H-decorated V_O near the interface of SiO₂ on Si₀.₇₅Ge₀.₂₅(001) strained to match Si, a-SiO₂ side of interface 1, d = 5.6 Å / r2SCAN (remark: one site in one model; one charge is only metastable; a lower electronic state wasn't relaxed; the same calculation in HSE06 missed its lab check) / (0/-1) charge transition level above the VBM of Si₀.₇₅Ge₀.₂₅ 1.22 eV